Within HSEsol, Cu2GeSe3 in No. 36 is found to have a calculated electronic band gap of 0.84 eV. Measurements on Cu2GeSe3 (Imm2) find a band gap of 0.78 eV (direct). Br6Ca2Pb in No. 162 was studied in HSE12, where its calculated electronic band gap equals 4.83 eV. Within HSE, the (010) surface of Hf2Se3 in P21/m (7.3 Å film) is found to have a calculated electronic band gap of 0.00 eV. Within HSEsol, Cd5S2Se3 in No. 44 is found to have a calculated electronic band gap of 1.47 eV. Within r²SCAN, a (110)-oriented InNiPdZn surface in No. 216 (6.5 Å thick layer) is found to have a calculated electronic band gap of 0.00 eV. Within HISS, CoAu5InSn in Pm is found to have a calculated electronic band gap of 0.00 eV. Within LAK, a (001)-oriented BiLi9Sb2 surface in No. 71 (20.8 Å thick layer) is found to have a calculated electronic band gap of 0.88 eV. Within HISS+SOC, the (101) surface of Ba4SnP in P4/mmm (4.6 Å film) is found to have a calculated electronic band gap of 0.00 eV.